Computed values

platinum monoboride (R$\bar{3}$m), rhenium dissolved at low concentration; r²SCAN; Pt-site substitutional solution enthalpy of Re 0.74 eV; heat of solution of rhenium on the platinum sublattice at the solubility limit 2.12 eV; relaxation volume of Re on the Pt site -1.1 Å3; Re–vacancy binding energy for Re on the Pt site 0.07 eV